Simulation summary

The initial uptake of (tert-butylimido)tris(dimethylamido)tantalum with no inhibitor on clean (111) surface of copper in comparison with amorphous SiO2 bearing 4.1 OH per square nanometer (under 10 Pa of precursor) was studied in transition-state theory on optB88-vdW//r²SCAN+rVV10 (no better than guessing on published processes) (remark: r2SCAN+rVV10 missed its lab check on sticking probabilities; first steps on ideal surfaces, not a film's selectivity; one patch of a glass that a learned potential made; the limits are for a further step that takes 1 s or no time; the slab has a lower form; this approach missed its lab check on selectivity; uptake on Cu(111) may be too high), where its lower limit of log10 of the uptake rate on Cu(111) over that on SiO2 (250 °C) equals -2.2, its lower limit of log10 of the uptake rate on Cu(111) over that on SiO2 (350 °C) equals -3.2, its upper limit of log10 of the uptake rate on Cu(111) over that on SiO2 (250 °C) equals -0.7 and its upper limit of log10 of the uptake rate on Cu(111) over that on SiO2 (350 °C) equals -2.0.